Relaxed structures from a DFT study of these cases:
- a Si vacancy with added H near the interface of nitrided SiO2 on 4H-SiC(11-20)
- a Si vacancy near the interface of nitrided SiO2 on 4H-SiC(11-20)

They can include metastable forms and reference structures, such as a clean host or a free molecule. Learned potentials proposed many of the starting structures, and made any amorphous part.

A periodic cell (C68H5N12O60Si106, charge +1, net moment 2 μB), relaxed in HSE06:
251
Lattice="10.6618 0 0 0 10.0772 0 0.2082 1.0451 27.3764" pbc="T T T"
Si 2.637 0.164 0.616
C 2.727 2.124 0.584
Si 8.017 0.397 0.741
Si 0.954 2.874 0.656
Si 9.956 5.381 0.691
Si 6.2 7.809 0.726
C 6.307 9.682 0.722
Si 6.266 2.844 0.802
Si 4.595 5.275 0.798
Si 0.944 7.836 0.785
N 7.85 2.142 0.934
N 0.877 4.635 0.871
N 6.215 4.594 0.919
N 4.634 7.025 0.932
N 10.022 7.127 0.918
N 1.012 9.597 0.874
C 0.044 2.119 2.15
C 8.94 4.659 2.135
C 3.624 9.649 2.144
Si 0.08 0.23 2.185
Si 5.38 0.254 2.215
Si 3.585 2.735 2.216
Si 8.915 2.768 2.189
C 3.586 4.631 2.237
Si 1.823 5.264 2.214
Si 7.17 5.274 2.209
C 1.884 7.144 2.233
C 7.214 7.162 2.163
Si 3.654 7.742 2.222
Si 8.989 7.789 2.19
C 8.968 9.691 2.169
C 5.348 2.136 2.264
Si 2.724 0.208 3.719
Si 8.074 0.238 3.74
C 2.697 2.107 3.742
Si 0.923 2.741 3.731
Si 9.829 5.273 3.729
Si 6.307 7.787 3.736
C 6.293 9.68 3.743
C 8.068 2.14 3.764
Si 6.277 2.756 3.772
C 0.94 4.634 3.76
C 6.291 4.65 3.77
Si 4.502 5.264 3.77
C 4.527 7.165 3.781
C 9.84 7.173 3.758
Si 0.965 7.783 3.76
C 0.944 9.676 3.754
Si 0.065 0.228 5.288
Si 5.398 0.229 5.278
C 0.055 2.122 5.286
C 5.385 2.123 5.3
Si 3.605 2.74 5.28
Si 8.945 2.75 5.293
C 3.612 4.63 5.301
C 8.947 4.639 5.279
Si 1.836 5.262 5.287
Si 7.174 5.271 5.291
C 1.853 7.159 5.295
C 7.187 7.165 5.278
Si 3.629 7.786 5.297
Si 8.96 7.788 5.285
C 3.619 9.675 5.276
C 8.951 9.677 5.287
C 2.723 2.122 6.831
C 8.052 2.122 6.833
Si 0.948 2.745 6.817
Si 6.276 2.746 6.825
C 0.953 4.634 6.83
C 6.284 4.635 6.83
Si 4.509 5.267 6.825
Si 9.843 5.266 6.811
C 4.518 7.163 6.837
C 9.853 7.16 6.82
Si 0.967 7.784 6.821
Si 6.291 7.788 6.804
C 0.953 9.673 6.836
C 6.281 9.675 6.822
Si 2.728 10.306 6.817
Si 8.057 10.307 6.817
Si 7.179 5.272 8.347
C 7.181 7.166 8.332
Si 8.959 7.778 8.338
C 5.387 2.117 8.366
C 10.717 2.119 8.361
Si 8.942 2.741 8.36
Si 3.613 2.751 8.364
C 3.624 4.64 8.368
C 8.95 4.629 8.355
Si 1.849 5.264 8.353
C 1.869 7.16 8.356
Si 3.642 7.791 8.369
C 3.611 9.68 8.371
C 8.945 9.668 8.364
Si 5.392 10.296 8.354
Si 10.718 10.304 8.365
C 2.716 2.142 9.92
C 8.041 2.108 9.905
Si 0.935 2.74 9.894
Si 6.271 2.758 9.883
C 0.96 4.627 9.896
C 6.289 4.645 9.891
Si 4.517 5.278 9.892
Si 9.849 5.251 9.879
C 9.876 7.148 9.862
C 4.548 7.173 9.931
Si 0.974 7.782 9.87
Si 6.331 7.757 9.892
C 0.936 9.672 9.924
C 6.28 9.65 9.907
Si 2.708 10.323 9.9
Si 8.044 10.294 9.888
N 7.34 7.045 11.178
C 10.695 2.097 11.436
C 5.382 2.164 11.427
Si 8.913 2.707 11.443
C 8.943 4.6 11.43
C 3.658 4.691 11.45
Si 1.861 5.262 11.414
Si 7.2 5.302 11.383
C 1.854 7.168 11.407
Si 8.952 7.724 11.36
Si 3.627 7.825 11.438
C 8.906 9.617 11.449
C 3.576 9.714 11.449
Si 5.355 10.334 11.393
Si 3.598 2.788 11.456
Si 10.693 10.277 11.465
Si 9.876 5.212 12.924
C 9.859 7.108 12.901
Si 0.984 7.756 12.949
Si 7.949 10.215 12.935
C 7.984 2.058 13.025
C 2.668 2.158 13.038
Si 0.893 2.699 12.988
Si 6.253 2.809 12.971
C 0.962 4.605 12.959
C 6.339 4.751 12.998
Si 4.554 5.389 12.991
C 4.591 7.346 13.046
C 6.145 9.622 12.967
Si 2.686 10.352 13
C 5.812 8.184 13.102
C 0.916 9.641 13.073
N 2.004 7.104 14.219
N 10.564 1.941 14.294
N 5.23 2.202 14.263
N 3.54 4.682 14.274
Si 1.919 5.369 14.383
Si 7.375 5.442 14.443
Si 8.858 7.503 14.397
N 8.901 9.451 14.391
Si 5.293 10.514 14.394
Si 8.988 2.699 14.507
Si 3.65 2.931 14.455
C 9.063 4.584 14.537
Si 3.548 7.879 14.513
C 3.595 9.747 14.516
Si 10.632 10.293 14.557
H 8.367 9.724 15.224
H 3.065 10.127 15.398
O 6.344 10.141 15.575
O 0.993 5.095 15.712
O 9.731 7.02 15.713
H 8.421 2.184 15.775
O 6.503 5.165 15.772
Si 10.059 5.408 15.92
O 4.134 7.374 15.934
O 3.145 2.598 15.98
O 0.37 9.893 16.089
O 4.186 4.738 17.075
Si 5.757 5.137 17.194
Si 6.353 10.058 17.175
Si 3.354 3.391 17.401
O 9.606 4.999 17.406
Si 4.598 7.642 17.457
O 5.089 9.177 17.619
O 7.739 9.365 17.572
O 6.408 1.462 17.741
Si 0.518 10 17.733
O 5.819 6.634 17.783
O 0.436 1.48 18.101
O 1.929 3.615 18.095
O 6.45 4.047 18.151
O 1.926 9.428 18.261
O 4.255 2.584 18.481
O 3.407 7.364 18.499
O 10.041 9.195 18.554
Si 5.86 2.638 18.679
Si 0.981 2.684 19.025
Si 9.898 5.021 19.001
Si 8.493 9.307 19.01
O 0.441 6.055 19.328
Si 2.715 8.535 19.371
O 10.351 3.543 19.465
O 7.876 8.033 19.773
O 8.617 5.508 19.867
O 8.233 10.618 19.921
O 3.904 9.361 20.073
O 6.345 2.408 20.179
O 1.837 2.159 20.279
O 1.754 7.938 20.52
Si 8.416 6.869 20.75
Si 0.644 6.8 20.759
Si 7.197 1.262 20.948
O 9.876 7.41 21.218
O 6.123 10.215 21.417
Si 4.55 9.816 21.482
Si 2.346 1.855 21.772
O 3.739 1.066 21.872
O 1.021 5.73 21.913
O 7.444 6.622 22.001
O 8.053 2 22.103
O 1.17 0.991 22.48
O 4.327 8.608 22.524
O 2.638 3.191 22.636
O 9.678 4.139 22.672
O 6.999 4.237 22.945
Si 8.321 3.298 23.049
Si 0.179 5.175 23.187
Si 6.837 5.815 23.286
O 5.304 6.33 23.548
Si 4.942 7.904 23.839
O 10.189 6.391 23.993
O 6.397 8.545 24.062
Si 1.012 10.861 24.077
Si 2.315 3.409 24.208
O 1.21 4.566 24.258
O 10.125 10.739 24.441
O 1.894 9.607 24.539
O 8.566 2.788 24.569
O 7.699 6.01 24.651
O 1.638 2.078 24.82
O 7.552 10.53 25.035
O 3.599 3.746 25.11
Si 9.1 6.678 25.128
O 3.999 8.247 25.119
O 8.884 8.274 25.074
Si 8.884 1.341 25.203
Si 7.426 8.942 25.213
Si 2.843 9.185 25.773
Si 4.047 3.988 26.639
O 9.535 6.132 26.59
O 6.894 8.403 26.632
O 3.389 10.494 26.628
O 9.163 1.329 26.788
H 0.42 3.61 26.799
O 1.894 8.374 26.804
O 5.595 3.467 26.853
O 4.118 5.613 26.869
H 5.975 11.074 27.209

A periodic cell (C68H5N12O60Si106, net moment 1 μB), relaxed in HSE06:
251
Lattice="10.6618 0 0 0 10.0772 0 0.2082 1.0451 27.3764" pbc="T T T"
Si 2.631 0.167 0.614
C 2.721 2.129 0.58
Si 8.011 0.404 0.741
Si 0.948 2.881 0.655
Si 9.95 5.386 0.694
Si 6.197 7.815 0.727
C 6.3 9.689 0.717
Si 6.261 2.852 0.802
Si 4.589 5.283 0.798
Si 0.937 7.841 0.786
N 7.845 2.15 0.93
N 0.872 4.642 0.869
N 6.209 4.602 0.916
N 4.628 7.033 0.924
N 10.014 7.134 0.917
N 1.004 9.603 0.868
C 0.037 2.126 2.144
C 8.932 4.667 2.134
C 3.617 9.657 2.138
Si 0.073 0.237 2.183
Si 5.373 0.262 2.212
Si 3.578 2.742 2.214
Si 8.908 2.776 2.189
C 3.579 4.639 2.233
Si 1.816 5.271 2.215
Si 7.163 5.283 2.211
C 1.876 7.152 2.231
C 7.207 7.17 2.163
Si 3.647 7.75 2.219
Si 8.981 7.797 2.192
C 8.961 9.699 2.166
C 5.341 2.144 2.26
Si 2.716 0.217 3.716
Si 8.067 0.248 3.741
C 2.688 2.116 3.735
Si 0.914 2.751 3.73
Si 9.82 5.282 3.733
Si 6.298 7.797 3.738
C 0.936 9.686 3.748
C 6.285 9.689 3.735
C 8.06 2.15 3.76
Si 6.268 2.766 3.772
C 0.931 4.643 3.756
C 6.282 4.66 3.768
Si 4.493 5.273 3.77
C 4.518 7.174 3.773
C 9.831 7.183 3.758
Si 0.956 7.793 3.76
Si 0.057 0.239 5.287
Si 5.391 0.239 5.274
C 0.045 2.132 5.28
C 5.377 2.134 5.293
Si 3.596 2.75 5.278
Si 8.936 2.761 5.295
C 3.602 4.64 5.294
C 8.937 4.651 5.278
Si 1.825 5.273 5.288
Si 7.163 5.283 5.295
C 1.841 7.17 5.29
C 7.176 7.176 5.277
Si 3.618 7.796 5.292
Si 8.948 7.8 5.29
C 3.612 9.685 5.266
C 8.943 9.688 5.282
C 2.712 2.133 6.82
C 8.044 2.137 6.831
Si 0.937 2.757 6.817
Si 6.268 2.761 6.824
C 0.939 4.645 6.823
C 6.273 4.65 6.828
Si 4.496 5.277 6.825
Si 9.829 5.28 6.819
C 4.504 7.173 6.824
C 9.835 7.174 6.823
Si 0.948 7.797 6.819
Si 6.277 7.8 6.808
C 0.944 9.686 6.826
C 6.275 9.687 6.81
Si 2.719 10.317 6.811
Si 8.052 10.32 6.82
C 1.841 7.172 8.344
C 7.168 7.177 8.337
Si 5.385 10.32 8.341
C 5.377 2.135 8.351
C 10.709 2.133 8.355
Si 3.603 2.76 8.359
Si 8.934 2.758 8.368
C 3.607 4.649 8.357
C 8.937 4.647 8.358
Si 1.831 5.278 8.354
Si 7.164 5.283 8.36
Si 3.614 7.799 8.354
Si 8.943 7.797 8.355
C 3.608 9.689 8.351
C 8.941 9.686 8.359
Si 10.716 10.318 8.367
C 2.709 2.137 9.901
C 8.041 2.133 9.909
Si 0.932 2.755 9.893
Si 6.264 2.765 9.88
C 0.94 4.643 9.887
C 6.273 4.644 9.889
Si 4.503 5.28 9.888
Si 9.825 5.273 9.896
C 4.51 7.178 9.888
C 9.845 7.17 9.88
Si 0.955 7.797 9.872
Si 6.274 7.81 9.877
C 0.946 9.685 9.911
C 6.276 9.692 9.873
Si 2.718 10.321 9.893
Si 8.055 10.317 9.899
C 7.281 7.104 11.257
C 10.71 2.126 11.43
C 5.373 2.171 11.409
Si 3.588 2.772 11.441
C 8.936 4.627 11.442
C 3.621 4.655 11.417
Si 1.84 5.272 11.411
Si 7.16 5.264 11.433
C 1.849 7.18 11.385
Si 3.628 7.816 11.415
Si 8.989 7.805 11.434
C 3.607 9.707 11.435
C 8.949 9.69 11.439
Si 5.381 10.344 11.381
Si 8.927 2.74 11.457
Si 10.727 10.309 11.467
Si 9.857 5.28 12.947
C 9.916 7.167 12.945
Si 1.017 7.792 12.945
C 6.284 9.942 12.928
C 8.03 2.132 13.038
C 2.674 2.152 13.024
Si 0.899 2.723 12.992
Si 6.25 2.773 12.974
C 0.944 4.629 12.957
C 6.28 4.675 13.011
Si 4.489 5.283 12.975
C 4.383 7.138 12.984
Si 2.714 10.348 12.985
Si 8.098 10.287 13.009
C 0.965 9.679 13.065
H 6.657 7.598 14.087
N 2.043 7.112 14.213
N 10.59 2 14.304
N 5.222 2.19 14.273
N 3.504 4.629 14.293
N 9.034 9.57 14.343
Si 1.907 5.372 14.382
N 7.446 7.069 14.434
Si 9.006 7.807 14.446
Si 5.335 10.515 14.389
Si 9.016 2.764 14.528
Si 3.638 2.891 14.462
C 9.033 4.661 14.543
Si 7.271 5.345 14.48
Si 3.606 7.863 14.488
C 3.651 9.72 14.474
Si 10.618 10.331 14.555
H 3.127 10.08 15.369
O 6.329 10.102 15.584
O 0.968 5.134 15.707
O 9.787 7.116 15.722
H 8.443 2.265 15.796
O 6.464 4.845 15.794
Si 10.037 5.499 15.902
O 4.194 7.351 15.907
O 3.129 2.534 15.984
O 0.46 9.912 16.076
O 4.16 4.676 17.117
Si 5.746 5.023 17.209
Si 6.403 10.01 17.165
Si 3.335 3.321 17.403
O 9.582 5.069 17.393
Si 4.661 7.586 17.433
O 5.164 9.103 17.649
O 7.788 9.345 17.588
O 5.86 6.544 17.725
Si 0.552 9.967 17.711
O 6.417 1.409 17.765
O 0.441 1.434 18.133
O 1.913 3.58 18.092
O 6.402 3.992 18.256
O 1.962 9.393 18.258
O 4.223 2.49 18.483
O 3.458 7.318 18.473
O 10.086 9.162 18.564
Si 5.826 2.556 18.706
Si 0.959 2.663 19.02
Si 9.89 5.019 18.976
Si 8.537 9.289 19.01
O 0.455 6.022 19.328
Si 2.757 8.485 19.342
O 10.319 3.527 19.421
O 7.91 8.024 19.791
O 8.631 5.495 19.884
O 8.263 10.587 19.949
O 3.941 9.303 20.07
O 6.294 2.316 20.214
O 1.81 2.179 20.299
O 1.8 7.884 20.502
Si 0.671 6.769 20.75
Si 8.444 6.858 20.758
Si 7.201 1.205 20.962
O 9.911 7.386 21.229
Si 4.56 9.778 21.477
O 6.142 10.15 21.458
O 3.742 1.036 21.836
Si 2.355 1.838 21.764
O 1.039 5.702 21.914
O 7.472 6.618 22.016
O 8.047 1.975 22.112
O 1.182 0.977 22.487
O 4.309 8.592 22.544
O 2.669 3.161 22.645
O 9.68 4.119 22.662
O 7.003 4.226 22.942
Si 8.321 3.28 23.039
Si 0.183 5.152 23.177
Si 6.847 5.805 23.285
O 5.313 6.318 23.549
Si 4.941 7.889 23.847
O 10.193 6.364 23.993
O 6.392 8.534 24.074
Si 1.024 10.848 24.082
Si 2.325 3.39 24.208
O 1.207 4.534 24.251
O 1.9 9.589 24.541
O 10.137 10.733 24.451
O 8.57 2.781 24.565
O 7.701 5.992 24.657
O 1.657 2.058 24.829
O 7.563 10.519 25.027
O 3.602 3.749 25.11
Si 9.103 6.662 25.125
O 4.001 8.229 25.134
O 8.886 8.259 25.061
Si 8.89 1.337 25.201
Si 7.432 8.933 25.212
Si 2.846 9.174 25.78
Si 4.043 3.994 26.64
O 9.536 6.13 26.591
O 6.909 8.405 26.638
O 3.387 10.489 26.628
O 9.158 1.333 26.788
H 0.417 3.618 26.794
O 1.888 8.371 26.808
O 5.593 3.474 26.851
O 4.114 5.618 26.866
H 5.97 11.079 27.202

A periodic cell (C68H5N12O60Si106, net moment 3 μB), relaxed in HSE06:
251
Lattice="10.6618 0 0 0 10.0772 0 0.2082 1.0451 27.3764" pbc="T T T"
Si 2.632 0.168 0.613
C 2.722 2.13 0.579
Si 8.011 0.404 0.739
Si 0.948 2.882 0.653
Si 9.951 5.387 0.693
Si 6.198 7.816 0.726
C 6.301 9.689 0.715
Si 6.262 2.853 0.8
Si 4.59 5.283 0.796
Si 0.938 7.842 0.785
N 7.846 2.151 0.928
N 0.873 4.642 0.867
N 6.21 4.603 0.915
N 4.629 7.034 0.924
N 10.014 7.134 0.915
N 1.005 9.603 0.867
C 0.038 2.127 2.143
C 8.933 4.667 2.132
C 3.618 9.657 2.137
Si 0.074 0.238 2.182
Si 5.374 0.263 2.21
Si 3.579 2.743 2.213
Si 8.908 2.776 2.188
C 3.58 4.64 2.232
Si 1.817 5.272 2.214
Si 7.163 5.283 2.21
C 1.877 7.152 2.229
C 7.208 7.17 2.161
Si 3.648 7.75 2.218
Si 8.982 7.797 2.191
C 8.962 9.7 2.164
C 5.342 2.144 2.258
Si 2.717 0.217 3.715
Si 8.068 0.248 3.739
C 2.689 2.116 3.733
Si 0.915 2.751 3.728
Si 9.821 5.283 3.731
Si 6.299 7.798 3.736
C 0.937 9.686 3.747
C 6.286 9.69 3.734
C 8.061 2.15 3.758
Si 6.269 2.767 3.77
C 0.932 4.644 3.755
C 6.284 4.66 3.766
Si 4.494 5.274 3.768
C 4.519 7.174 3.772
C 9.832 7.183 3.756
Si 0.957 7.793 3.759
Si 0.058 0.24 5.285
Si 5.392 0.24 5.273
C 0.046 2.133 5.278
C 5.378 2.134 5.291
Si 3.597 2.75 5.277
Si 8.937 2.762 5.293
C 3.603 4.64 5.293
C 8.938 4.651 5.276
Si 1.826 5.273 5.287
Si 7.164 5.283 5.293
C 1.842 7.17 5.288
C 7.177 7.177 5.275
Si 3.619 7.796 5.291
Si 8.95 7.8 5.288
C 3.613 9.685 5.265
C 8.944 9.689 5.28
C 2.713 2.133 6.819
C 8.045 2.137 6.829
Si 0.938 2.757 6.815
Si 6.269 2.762 6.822
C 0.94 4.646 6.822
C 6.274 4.65 6.826
Si 4.497 5.277 6.824
Si 9.83 5.281 6.817
C 4.506 7.173 6.824
C 9.837 7.175 6.82
Si 0.95 7.797 6.817
Si 6.279 7.8 6.806
C 0.946 9.686 6.825
C 6.277 9.688 6.808
Si 2.72 10.317 6.81
Si 8.053 10.32 6.818
C 5.378 2.135 8.348
C 1.845 7.172 8.342
C 7.169 7.178 8.334
Si 5.387 10.321 8.339
C 10.71 2.134 8.352
Si 3.603 2.76 8.358
Si 8.934 2.759 8.365
C 3.608 4.648 8.356
C 8.938 4.648 8.355
Si 1.832 5.278 8.353
Si 7.164 5.284 8.358
Si 3.617 7.799 8.355
Si 8.945 7.797 8.352
C 3.61 9.688 8.35
C 8.943 9.687 8.356
Si 10.718 10.318 8.365
C 2.709 2.134 9.899
C 8.042 2.134 9.906
Si 0.932 2.755 9.891
Si 6.265 2.766 9.877
C 0.94 4.643 9.885
C 6.273 4.645 9.886
Si 4.503 5.279 9.889
Si 9.826 5.275 9.893
C 4.512 7.177 9.893
C 9.851 7.171 9.873
Si 0.958 7.797 9.87
Si 6.277 7.811 9.874
C 0.949 9.685 9.909
C 6.277 9.693 9.87
Si 2.72 10.319 9.892
Si 8.057 10.318 9.896
C 7.299 7.102 11.239
C 10.711 2.126 11.427
C 5.371 2.173 11.405
Si 3.586 2.771 11.439
C 8.937 4.628 11.438
C 3.616 4.651 11.415
Si 1.837 5.272 11.41
Si 7.162 5.265 11.427
C 1.844 7.179 11.385
Si 3.624 7.81 11.42
Si 8.996 7.807 11.425
C 3.61 9.703 11.436
C 8.952 9.693 11.435
Si 5.383 10.347 11.377
Si 8.929 2.743 11.453
Si 10.729 10.31 11.464
Si 9.854 5.282 12.944
C 9.912 7.169 12.941
Si 1.012 7.792 12.947
C 6.294 9.966 12.925
C 2.672 2.15 13.023
C 8.031 2.141 13.034
Si 0.898 2.724 12.99
Si 6.248 2.777 12.97
C 0.94 4.629 12.956
C 6.272 4.681 13.006
Si 4.473 5.277 12.979
C 4.347 7.118 12.996
Si 2.714 10.346 12.984
Si 8.103 10.296 13.004
C 0.964 9.68 13.064
N 2.022 7.114 14.226
H 6.629 7.619 14.157
N 10.588 2.004 14.303
N 5.221 2.194 14.273
N 3.491 4.623 14.297
N 9.033 9.576 14.34
Si 1.897 5.371 14.385
N 7.439 7.077 14.422
Si 9.001 7.813 14.438
Si 5.337 10.519 14.386
Si 9.014 2.77 14.525
Si 3.632 2.888 14.463
C 9.025 4.669 14.539
Si 7.262 5.352 14.472
Si 3.59 7.857 14.494
C 3.653 9.717 14.471
Si 10.617 10.335 14.554
H 3.135 10.081 15.368
O 6.324 10.095 15.583
O 0.956 5.131 15.709
O 9.78 7.122 15.717
H 8.439 2.271 15.792
O 6.454 4.857 15.787
Si 10.027 5.505 15.9
O 4.181 7.352 15.913
O 3.129 2.526 15.987
O 0.458 9.916 16.075
O 4.155 4.675 17.115
Si 5.74 5.025 17.205
Si 6.397 10.008 17.165
Si 3.332 3.319 17.403
O 9.572 5.078 17.392
Si 4.652 7.586 17.437
O 7.782 9.343 17.588
O 5.853 6.544 17.726
O 5.158 9.102 17.651
Si 0.548 9.968 17.71
O 6.411 1.409 17.761
O 0.435 1.434 18.135
O 1.91 3.579 18.09
O 6.401 3.991 18.247
O 1.957 9.394 18.258
O 4.22 2.492 18.485
O 3.452 7.318 18.48
O 10.082 9.161 18.561
Si 5.824 2.557 18.702
Si 0.954 2.665 19.019
Si 9.884 5.023 18.974
Si 8.533 9.289 19.009
O 0.449 6.025 19.327
Si 2.751 8.488 19.345
O 10.314 3.53 19.416
O 7.906 8.025 19.791
O 8.626 5.496 19.885
O 8.261 10.588 19.947
O 3.934 9.307 20.071
O 6.296 2.32 20.21
O 1.805 2.183 20.299
O 1.793 7.888 20.504
Si 0.666 6.771 20.75
Si 8.44 6.859 20.758
Si 7.2 1.208 20.959
O 9.906 7.387 21.23
Si 4.557 9.782 21.477
O 6.139 10.154 21.454
O 3.74 1.041 21.835
Si 2.352 1.841 21.763
O 1.036 5.703 21.913
O 7.468 6.619 22.016
O 8.045 1.976 22.11
O 1.181 0.979 22.486
O 4.308 8.595 22.543
O 2.666 3.164 22.645
O 9.678 4.119 22.661
O 7.001 4.227 22.942
Si 8.319 3.281 23.038
Si 0.181 5.152 23.177
Si 6.844 5.806 23.285
O 5.311 6.319 23.549
Si 4.94 7.891 23.846
O 10.19 6.365 23.992
O 6.391 8.536 24.072
Si 1.023 10.85 24.081
Si 2.323 3.392 24.207
O 1.205 4.536 24.251
O 10.136 10.734 24.449
O 1.9 9.591 24.54
O 8.568 2.781 24.564
O 7.698 5.994 24.658
O 1.656 2.06 24.828
O 7.562 10.52 25.026
O 3.6 3.75 25.109
Si 9.101 6.663 25.124
O 4 8.231 25.133
O 8.886 8.26 25.06
Si 8.889 1.337 25.2
Si 7.432 8.934 25.211
Si 2.845 9.176 25.779
Si 4.044 3.995 26.639
O 9.536 6.131 26.59
O 6.908 8.405 26.636
O 3.387 10.49 26.627
O 9.158 1.333 26.786
O 5.593 3.475 26.849
H 0.418 3.619 26.793
O 1.888 8.373 26.806
O 4.115 5.619 26.865
H 5.971 11.08 27.201
